Computed values

LiSrBO3 [P21/c], on the r2SCAN structure by LC-ωPBE → calculated least direct gap 12.06 eV